interface between ZrB2(0001) and GaN(0001); HSE06 (remark: the cell has a built-in field; an idealized interface; the same calculation in r2SCAN failed its lab check on Si and Ge); n-type Schottky barrier height 1.53 eV; Schottky barrier height to p-type material, φ_Bp 1.67 eV
cubic Cu (100) covered by HfO2 (100) (Pca21); r2SCAN+rVV10 (remark: this method missed its lab check); film material's bulk static relative permittivity normal to the interface 18.5; bulk high-frequency dielectric constant of the film material along the film normal 4.67
As in place of Ge at the interface of TiGe2(010) on Ge(001), 1.24×10¹⁴ per cm²; HSE06 (remark: the contact is strongly strained; an idealized interface; the same calculation in r2SCAN failed its lab check); E(Ge site, interior of Ge) − E(main interface site) 1.24 eV; site energy when replacing a host atom in the third germanium atomic layer, with the main interface site taken as zero 0.46 eV; energy change on moving the impurity from the main interface site to the Ge site in the first atomic layer of TiGe2 0.00 eV; E_rel (Ge site, TiGe2 atomic layer 2, main interface site = 0) 0.01 eV; E(Ge site, bulk TiGe2) − E(main interface site) 0.27 eV
amorphous Ti0.9Al0.1O1.67N0.19 on GaN; r2SCAN with hybrid band edges (remark: a learned potential made the glass); ΔE_v (hole barrier) 0.361 eV